Calculated properties

PbSi3 [Fmm2]; PBEsol; ΔHf: 0.35 eV atom⁻¹
ordered AlAs0.75Sb0.25 [Amm2]; PBE+D3; lowest q = 0 optical phonon frequency ν_opt (minus sign if imaginary): 56.55 cm-1